DFT results

Task: estimate the HSE06 ΔSCF on r2SCAN+rVV10 geometries result for a Hf atom (in C2H5Cl2HfO2; bonded to 2 O and 2 Cl, and to 2 O of the surface) of the adsorbed product of the step O-HfCl3* + glycol → O-HfCl2(OCH2CH2OH)* + HCl (earlier: HfCl4 binds at O-H and loses Cl as HCl) on (101) surface of α-cristobalite SiO2 with a single-silanol density of 4.9 nm⁻² (θ = 0.61 nm⁻²) (remark: not checked against measurements; the product may have lower forms; less sure for a transition metal in a compound).
Answer: core-level Hf 4f7/2 binding-energy shift (relative to Hf bonded to 4 Cl in gaseous HfCl4) -1.29 eV

Task: estimate the HSE06 result for a substitutional O impurity at the P site in zinc-blende AlP (space group F-43m) (net charge -1, off-centre O in the optimised geometry).
Answer: on-site force constant of O (softest direction) 4.4 eV/Å², on-site force constant of O (intermediate direction) 8.8 eV/Å² and on-site force constant of O (stiffest direction) 18.5 eV/Å²

Task: estimate the rev-vdW-DF2 result for an adlayer of dmap on Al-terminated θ-CuAl2(001) (1.46 nm² cell, dmap: 1-dimethylamino-2-propoxide) (remark: not checked against measurements).
Answer: mean formation energy per adsorbate (0.7 per nm², against CH4(g), H2O(g), NH3(g) and H2(g)) 2.07 eV, mean formation energy per adsorbate (1.4 per nm², against CH4(g), H2O(g), NH3(g) and H2(g)) 2.19 eV, mean formation energy per adsorbate (2.1 per nm², against CH4(g), H2O(g), NH3(g) and H2(g)) 2.41 eV, mean formation energy per adsorbate (2.7 per nm², against CH4(g), H2O(g), NH3(g) and H2(g)) 2.57 eV, mean formation energy per adsorbate (3.4 per nm², against CH4(g), H2O(g), NH3(g) and H2(g)) 2.86 eV and mean formation energy per adsorbate (4.1 per nm², against CH4(g), H2O(g), NH3(g) and H2(g)) 3.03 eV

Q: What does harmonic transition-state theory on r2SCAN+rVV10//rev-vdW-DF2 give for the bimolecular surface step from Al(N(CH3)2)3* + TaI5* to Al(N(CH3)2)3I* + TaI4* on Al3Ta(110) terminated by Al atoms (remark: the same calculation in rev-vdW-DF2 missed its lab check on barriers)?
A: The log10 of the forward rate constant in s⁻¹ (200 °C, per site at unit coverages) is -0.4, the log10 of the forward rate constant in s⁻¹ (300 °C, per site at unit coverages) is 2.0, the log10 of the forward rate constant in s⁻¹ (400 °C, per site at unit coverages) is 3.6 and the log10 of the backward rate constant in s⁻¹ (300 °C, per site at unit coverages) is -2.4.

Task: estimate the LC-ωPBE-D3(BJ)/SMD//B3LYP-D4 result for the H2SO4-assisted Si-O hydrolysis step in aqueous etching of SiO2 (modeled by the Si(OH)3-OSi(OH)3 cluster) (associative reaction path, 1 M etchant as a preformed complex, 3 added explicit waters) (remark: this method missed its lab check).
Answer: Gibbs energy barrier at 25 °C (largest rise from the reactants or any minimum reached first) 74.4 kJ/mol and log10 of the Eyring rate per bond in s⁻¹ (25 °C, 1 mol/L of preassociated etchant) -0.2

Task: estimate the r2SCAN+rVV10//rev-vdW-DF2 result for Co(iPr-dad)2 adsorbed on Si-terminated CoSi2(111) (iPr-dad: 1,4-diisopropyl-1,4-diazabutadiene) (remark: the same calculation in rev-vdW-DF2 missed its lab check).
Answer: adsorption energy (negative if bound) -1.44 eV and formation energy (against Co(s), CH4(g), NH3(g) and H2(g)) 16.41 eV

Task: estimate the r2SCAN-D4//ωB97X-D3(BJ) result for the polar dissociation of an isolated SiH3O molecule to SiH3⁺ and O⁻ by electron impact (parent molecule: siloxy radical) (remark: not checked against measurements).
Answer: thermochemical threshold energy at 0 K 11.46 eV

Q: What does RPBE give for Cu divacancy in Cu (space group Fm-3m) (remark: not checked against measurements)?
A: The binding energy (positive if they attract) (2 × Cu vacancy) is 0.05 eV.

Task: estimate the r2SCAN + Boltzmann transport result for ZrNi2Si2 (space group I4/mmm) (remark: this method missed its lab check).
Answer: phonon-limited resistivity at 673 K (along a) 38.8 μΩ cm, phonon-limited resistivity at 673 K (along c) 21.0 μΩ cm and phonon-limited resistivity at 673 K (averaged over directions) 30.3 μΩ cm

Task: estimate the r2SCAN+rVV10 result for the etch step (*N)2SiF2 + Cl2(g) → (*N)SiClF2 + *NCl (Cl2 breaking the Si-N back bond; once the site has reacted with 1 HF; the site also has a dative bond to *NH2) on (0001) surface of β-Si3N4 with 6.0 NH2 nm⁻² and 6.0 NH nm⁻² (1.50 nm² surface cell).
Answer: zero-point correction to the activation barrier (from the adsorbed state) -0.04 eV, zero-point correction to the transition-state energy (relative to the separated reactants) -0.02 eV, zero-point correction to the adsorption energy before reaction 0.03 eV and zero-point correction to the reaction energy (from the separated reactants to the product) 0.03 eV

Q: What does r2SCAN on HSE06 geometries give for an O–O defect pair (O_i–O_i) in corundum (Al2O3) (charge +2, spin 1, about C1 symmetry, nucleus: O with 4 Al at 1.84 to 2.03 Å, 5.64 Å from the atom with the most spin)?
A: The quadrupole coupling eQVzz/h of ¹⁷O is 1.93 MHz and the net spin on the atom (in its Voronoi cell) is 0.083 electrons.

Q: What does HSE06 give for one Si atom replacing C in the vicinity of the SiO2/4H-SiC(11-20) interface (0.3 Å into the 4H-SiC from interface 2, at a site bonded to 1 O + 3 Si) (remark: one site in one model; one charge is only metastable; includes a wider rearrangement of the stack; its depth differs with its charge; this method missed its lab check; includes rebonding)?
A: The vertical level above valence band of 4H-SiC (charge -1 to 0) is 1.51 eV, the relaxation energy after the vertical transition (charge -1 to 0) is 2.46 eV and the mass-weighted displacement ΔQ between the charge states (0/-1) is 16.1 amu^½ Å.

Q: What does RPBE//rev-vdW-DF2 give for AlHI(ads) → AlH(ads) + I(ads) on Al-terminated Al3Ti(110) (remark: the top lies below the separated reactants or products)?
A: The activation barrier from the adsorbed reactant is 0.18 eV.

Q: What does ωB97M-V/SMD//B3LYP-D4 give for the second intermediate in the aqueous cleavage of the Si-N bond of SiH(NH2)2-NHSiH3 (a cluster model of hydrogen-rich nitride or polysilazane) by OH⁻ (3 further explicit waters, etchant at 1 mol/L, associative path; at this point: adduct)?
A: The Si-N Wiberg bond order (bond to the leaving group) is 0.31, the intrinsic atomic orbital charge on the central Si is 1.52 e, the intrinsic atomic orbital charge on the leaving N is -0.97 e and the Si-O Wiberg bond order (new bond) is 0.62.

Task: estimate the r2SCAN result for an O atom (bonded to 1 Ga and 3 Zn; 3.54 Å from the defect) at an O vacancy holding one H (charge -1; as H on metal; the missing O was bonded to 1 In and 2 Zn; nearest metals Zn at 1.8 Å, In at 2.1 Å, Zn at 2.8 Å, Zn at 2.8 Å and Zn at 3.0 Å) in In-Ga-Zn oxide (amorphous, 1:3:6 metal atomic ratio) (remark: not checked against measurements; a learned potential made the glass; it may ionize in a larger cell; metals trap two of the electrons, and in HSE06 such forms are almost never as stable as charge +1; without the cell's charged background, about 0.2 eV higher per unit of positive charge; with the core hole its sign may differ).
Answer: initial-state O 1s binding-energy shift (relative to its element's mean in the defect-free film) 0.42 eV and initial-state O 1s binding-energy shift (relative to the same atom without the defect) 0.04 eV

Q: What does B2GP-PLYP-D3(BJ)//ωB97X-D3(BJ) give for the gas-phase dissociative ionization e⁻ + Zr(NH2)2(NMe2)2 → Zr(NH2)(NMe2)2⁺ + NH2 + 2 e⁻ (remark: not checked against measurements)?
A: The thermochemical threshold energy at 0 K is 9.54 eV.

Q: What does rev-vdW-DF2//r2SCAN+rVV10 give for the etch step (*Si)3SiBr + Br(g) → (*Si)2SiBr2 + *Si• (Br• breaking the Si-Si back bond) on H-terminated Si(111) with one H per top-layer Si atom (1.15 nm² surface cell) (remark: r2SCAN+rVV10 missed its lab check on barriers; a barrierless path may exist; its electronic state is in doubt; semilocal DFT tends to lower or remove radicals' barriers; the etchant has already bound at the start; the saddle covers only part of the step; the saddle may be that of another motion)?
A: The reverse barrier is -0.02 eV.

Task: estimate the r2SCAN ΔSCF result for an O atom (of a hydroxyl; neighbours Ga at 1.88 Å (which has 4 O), In at 2.18 Å (6 O); H at 0.997 Å; 1.0 Å from the defect) at interstitial H (charge +1; as a hydroxyl; nearest metals Ga at 2.3 Å, In at 2.5 Å, In at 2.8 Å, In at 3.1 Å and Zn at 3.2 Å) in amorphous InGaZnO4 (cooled at 3 K/ps) (remark: a learned potential made the glass; without the cell's charged background, about 0.2 eV higher per unit of positive charge).
Answer: core-level O 1s binding-energy shift (relative to its element's mean in the defect-free film) 1.24 eV

Task: estimate the PBEsol result for rutile-phase TiO2 containing 1 B and 1 Ta in place of Ti atoms per 8 formula units (lowest-energy ordering found, stress-free lattice, symmetry P1, ideal rutile axes chosen so that a ≤ b, single domain, mechanically clamped response at 0 K) (remark: the same calculation in r2SCAN+rVV10 missed its lab check; the cell is polar, so this may be a frozen ferroelectric's response; undoped rutile TiO2 comes out much too soft).
Answer: lowest principal static permittivity 63.1, middle principal static permittivity 72.4 and highest principal static permittivity 101

Task: estimate the r2SCAN+rVV10 result for a gain peak (mostly the rock of CH3 bonded to N; the highest in wavenumber of 3 such) in the infrared difference spectrum (after less before, reacting groups only, field normal to the surface, 20 cm-1 line width) of the step Ge-H* + Hf(NMe2)4 → Ge-Hf(NMe2)3* + HNMe2 on 2×1-reconstructed (100) face of germanium with one hydrogen atom chemisorbed on every dimer atom (cell area 1.3 nm²) (remark: not checked against measurements; this method's intensities are noisy on Si and Ge, and weak ones by twofold or more; the product may have lower forms).
Answer: infrared intensity gained (per cell, as that of one line of the same height) 16 km/mol

Q: What does r2SCAN+rVV10 give for an inhibitor layer of butylphosphonic acid (bound by BuPO3H2 + OH* → PC4H10O3* + H2O) on a-HfO2 (6.7 OH/nm²) (1.19 nm² supercell) (remark: this method missed its lab check on layers' densities and losses; one patch of a glass that a learned potential made; sensitive to the site; some protons have moved)?
A: The reaction energy per added molecule (from 0 to 0.8 per nm²) is -2.15 eV, the reaction energy per added molecule (from 0.8 to 1.7 per nm²) is -1.93 eV, the reaction energy per added molecule (from 1.7 to 2.5 per nm²) is -1.85 eV, the reaction energy per added molecule (from 2.5 to 3.3 per nm²) is -1.21 eV and the reaction energy per added molecule (from 3.3 to 4.2 per nm²) is -0.92 eV.

Q: What does r2SCAN-D4//ωB97X-D3(BJ) give for the gas-phase ion-pair formation e⁻ + SiH2(SiMe3) → SiH(SiMe3)⁺ + H⁻ + e⁻ (remark: not checked against measurements)?
A: The thermochemical threshold energy at 0 K is 9.82 eV.

Q: What does DD-PBE0 give for interstitial O in amorphous In-Ga-Zn oxide (In:Ga:Zn = 4:2:3) (remark: a learned potential made the glass; not checked against measurements, and a related check on crystals missed)?
A: The standard deviation over sites of the transition level (0/-2) is 0.29 eV and the standard deviation over sites of the transition level above valence band (0/-2) is 0.27 eV.

Q: What does rev-vdW-DF2 give for the reaction acac* + NH3* → Hacac* + NH2* on Ru(0001) (Hacac: acetylacetone (enol), acac: acetylacetonate) (remark: not checked against measurements)?
A: The reaction energy (each species adsorbed separately) is 0.41 eV.